DFT results

Crystal  Symmetry  System  Theory  Remark  Result  experiment
Cu₆AlSi (copper aluminum silicide)  P6̄m2, no. 187  -  r2SCAN meta-GGA  -  rigidity modulus 59 GPa; Young modulus 158 GPa  -
RbKBaCu intermetallic  P3̄m1, no. 164  spin-orbit: if heavy  r2SCAN meta-GGA  -  logarithmic average phonon frequency ω_log in r2SCAN, including any spin-orbit correction 6.8 meV; λ × mean-squared phonon energy 15 meV²  -
CsTlNi₂Mo₃O₁₂  P2₁3, no. 198  -  r2SCAN+U  -  volume 16.3 Å³ per atom  -
FeNi2Pt  Cmcm  (221) surface  r2SCAN meta-GGA  -  vacuum work function 4.86 eV  -
fluorite-type ZrH₂  -  -  r2SCAN meta-GGA  -  E_f -0.63 eV per atom  ZrH2 (I4/mmm): formation enthalpy = -38.9 kcal/mol (298 K, oxygen combustion calorimetry)
YInS2  R-3m  -  DD-r2SCANH with spin-orbit coupling  -  Eg^dir − Eg (DD-r2SCANH) 1.06 eV  -
MgAlPS  P3m1, no. 156  -  HSE06 hybrid DFT  -  calculated minimum direct band gap 3.83 eV; crystallographic density Dx 2.20 g/cm³; energy relative to competing phases 57 meV atom⁻¹  -
SrPbS₂ (strontium lead sulfide)  P4/mmm, no. 123  -  HSE06 hybrid DFT  -  calculated band gap 1.34 eV  -
Lu₃Au₃Sb₄ (lutetium gold antimonide)  I4̄3d, no. 220  temperature: 600, bands: hse06, carriers: holes, doping: 19  strained cells' levels (r2SCAN, without spin-orbit coupling)  -  deformation potential E_def of the valence band 0.8 eV  -
Tl₃AsSe₃  P2₁3, no. 198  temperature: 300  r2SCAN+rVV10  -  r2SCAN Boltzmann-transport lattice thermal conductivity κl along the best-conducting direction at 300 K 0.31 W/m-K; isotopically pure average lattice thermal conductivity at 300 K (r2SCAN, BTE) 0.31 W/m-K; four-phonon contribution to the total scattering rate of heat-carrying phonons at 300 K (BTE, r2SCAN) 15.1 %; phonon MFP at 50% of cumulative κL at 300 K from the Boltzmann transport equation with r2SCAN 7.7 nm; lattice contribution to the thermal conductivity along a at 300 K (Boltzmann transport, r2SCAN functional) 0.31 W/m-K; BTE-calculated b-direction phonon thermal conductivity κph at 300 K in r2SCAN 0.31 W/m-K  Tl3AsSe3 (hexagonal, R3m): thermal conductivity = 0.35 W/(m K) (single crystal, 300 K)
HfI₂ (hafnium iodide)  P6₃/mmc, no. 194  temperature: 600, bands: hse06, carriers: electrons, doping: 19  AMSET without the carriers' screening of phonons (r2SCAN's bands fitted to HSE06's, with spin-orbit coupling)  -  Seebeck coefficient calculated with AMSET at 600 K and an electron concentration of 10¹⁹ cm⁻³ -452 μV K⁻¹; maximum n-type power factor at 600 K (AMSET) 76.4 μW/(cm K²); AMSET-calculated best-axis power factor (PF) at 600 K, maximized over electron concentration 76.5 μW/(cm K²); AMSET peak σS² along the most favourable axis divided by σS² along the least favourable axis at equal n-type doping and 600 K 1.0; maximum n-type thermoelectric figure of merit at 600 K for an assumed κL 2.38  -
Mg₅ZrTa₂N₈ (magnesium zirconium tantalum nitride)  Cm, no. 8  -  HSE06 hybrid DFT  -  calculated band gap 3.96 eV  -
ZnBe2N2  Cmc21  -  r2SCAN meta-GGA  -  volume 11.9 Å³ per atom  -
SrFe₃NiP₁₂ (strontium iron nickel phosphide)  R3̄, no. 148  -  r2SCAN meta-GGA  -  crystallographic density Dx 4.77 g/cm³; energy relative to competing phases -15 meV atom⁻¹; crystal binding energy relative to isolated atoms 4.12 eV per atom; density of states at the Fermi energy 0.02 per eV per atom  -
BaAu₂ intermetallic  P6/mmm, no. 191  spin-orbit: if heavy  the bands' velocities (r2SCAN, with PBEsol's spin-orbit correction)  -  plasma frequency (r2SCAN, with any SOC correction) 4.12 eV  -
rock salt MgS  Fm3̄m, no. 225  -  r2SCAN+U+rVV10  -  crystallographic density Dx 2.68 g/cm³  density = 2.68 g/cm³ (cubic, 298 K)
ScCo₂B₂ (scandium cobalt boride)  Imm2, no. 44  -  r2SCAN meta-GGA  -  crystallographic density Dx 6.00 g/cm³; energy relative to competing phases 194 meV atom⁻¹; crystal binding energy relative to isolated atoms 5.52 eV per atom; density of states at the Fermi energy 0.31 per eV per atom  -
Li₅Al₁₀Nb₃V₂N₂₀  P2₁, no. 4  -  r2SCAN, of the electrons alone, at long wavelengths  -  refractive index 2.353; birefringence 0.187  -
ordered ZrAs₀.₅P₀.₅  P6₃/mmc, no. 194  spin-orbit: if heavy  r2SCAN meta-GGA  -  r2SCAN square-wire resistivity ρ (w = 8 nm, T = 300 K, any SOC correction included) 48.8 μΩ cm  -
MgIn2S4  Fd-3m  carriers: electrons  HSE06 hybrid DFT  -  minimum direct CB1–CB2 splitting near the CBM (HSE06, up to 5 eV) 0.01 eV  -
PdAs₃ (palladium arsenide)  Im3̄, no. 204  -  r2SCAN meta-GGA  -  electron-phonon resistivity at 300 K 63.3 μΩ cm  -
SbI₄  P4̄3m, no. 215  (100) surface  r2SCAN+rVV10  -  vacuum work function 5.60 eV  -
WRuB₄ (tungsten ruthenium boride)  P6̄m2, no. 187  -  r2SCAN meta-GGA  -  net spin moment 0.00 Bohr magnetons per atom  -
SnGeTe2  R3m  temperature: 600, bands: hse06, carriers: electrons, doping: 19  perturbation theory (r2SCAN)  -  ε∞ used in AMSET 17.4  -
TiPdSn intermetallic  P6₃mc, no. 186  (112̄0) surface  r2SCAN meta-GGA  -  γ_surf 1.72 J/m²  -
InRhS₃ (indium rhodium sulfide)  I4₁/amd, no. 141  -  r2SCAN meta-GGA  -  calculated minimum direct band gap 1.01 eV  -
ScSbO₃  R3̄, no. 148  -  optB86b-vdW  -  volume 16.1 Å³ per atom  -
NaGeN  R3m, no. 160  (101̄1) surface  r2SCAN+rVV10  may be polar  γ_surf 1.16 J/m²  -
Al5Si3  Pmma  -  r2SCAN meta-GGA  -  net spin moment 0.00 Bohr magnetons per atom  -
TiNbS₃ (titanium niobium sulfide)  R3̄, no. 148  -  r2SCAN meta-GGA  -  crystallographic density Dx 4.28 g/cm³; energy relative to competing phases 138 meV atom⁻¹; crystal binding energy relative to isolated atoms 5.38 eV per atom; density of states at the Fermi energy 0.56 per eV per atom  -
TaWCN  Pmm2, no. 25  -  r2SCAN meta-GGA  -  rigidity modulus 277 GPa; Young modulus 669 GPa  -
chernovite-(Y) (YAsO₄)  -  temperature: 300  r2SCAN meta-GGA  -  r2SCAN Boltzmann-transport lattice thermal conductivity κl along the best-conducting direction at 300 K 17.99 W/m-K; isotopically pure average lattice thermal conductivity at 300 K (r2SCAN, BTE) 13.43 W/m-K; four-phonon contribution to the total scattering rate of heat-carrying phonons at 300 K (BTE, r2SCAN) 5.4 %; phonon MFP at 50% of cumulative κL at 300 K from the Boltzmann transport equation with r2SCAN 35.6 nm; lattice contribution to the thermal conductivity along a at 300 K (Boltzmann transport, r2SCAN functional) 11.12 W/m-K; BTE-calculated b-direction phonon thermal conductivity κph at 300 K in r2SCAN 11.12 W/m-K  -